Simulation summary

According to r²SCAN+rVV10, the band of the C-H stretch of CH2 bonded to two C (the lower in wavenumber of 2 such; one mode per cell) at the reacting site after the step Ru(chd)(CO)3 → Ru(chd)(CO)2* + CO (chd = 1,3-cyclohexadiene) on α-cristobalite SiO2(101) surface with 4.9 single silanol groups per nm² (1.6 nm² cell) (remark: not checked against measurements; the product may have lower forms) has an infrared intensity (per cell, field normal to the surface) of 4.6 km/mol.